First-principles data

Within r2SCAN+rVV10, an I atom (bonded to 3 Rh of the surface; one of 3 alike) of reacted SiI4 (split into ISi (on Rh) and 3 × I (on Rh)) on pristine Rh(111) (coverage 1.01 × 10¹⁴ cm⁻²) (remark: other products may be lower) is found to have a shortest adsorbate–surface I–Rh distance of 2.65 Å, a d_max(I–Rh_surf) of 2.69 Å and a vertical distance above the highest heavy atom of the adsorbate-free surface of 2.2 Å.